In<sub>3</sub>NPAs in Cm by PET-OMAD-S (machine-learned potential) => cell volume per atom 22.4 Å^3/atom
cubic perovskite potassium bismuthate in Pm-3m by PW91 => cell volume per atom 15.6 Å^3/atom